We ran r2SCAN+rVV10 on the tetragonal TcMo₂ (201) surface in No. 131 and found that its surface formation energy is 3.49 J m⁻².
When the tetragonal AuAg₆Li (001) surface in No. 123 is calculated with r2SCAN, the surface formation energy is 0.93 J m⁻².
When the trigonal Al₁₀NiMgTl₂F₃₆ (10-12) surface in No. 156 is calculated with r2SCAN, the surface formation energy is 0.82 J m⁻².
We ran r2SCAN+rVV10 on the orthorhombic MgCs₂GeTe₄ (012) surface in No. 70 and found that its surface formation energy is 0.23 J m⁻².
When the (100) face of tetragonal scandium tellurate (Sc₂TeO₆) in No. 136 is calculated with r2SCAN, the surface formation energy is 1.34 J m⁻².
We ran r2SCAN on the hexagonal Ti₃Si (10-10) surface in No. 194 and found that its surface formation energy is 2.04 J m⁻².
When the hexagonal ZnNO₂F₃ (12-30) surface in No. 176 is calculated with r2SCAN+rVV10 (remark: perhaps lowered by a distortion), the surface formation energy is 0.32 J m⁻².
We ran r2SCAN on the (101) surface of Y4GeSi3O14 in Pm and found that its surface formation energy is 1.07 J m⁻².